Calculated properties

Crystal & Space group & Theory & Energy of formation [eV per atom] \\
\hline
Mo2SiO8 & P2/c & hybrid DFT (HSE06) & -2.0 \\
MnYB & #129 & DFT (r2SCAN) & -0.3 \\